Task: estimate the PBEsol+U result for trigonal molybdenum ruthenium iridium oxide (MoRuIrO6) [P3m1] ((0001) in-plane biaxial strain of +1%, no out-of-plane cell relaxation).
Answer: net magnetic moment μ 0.22 Bohr magnetons per atom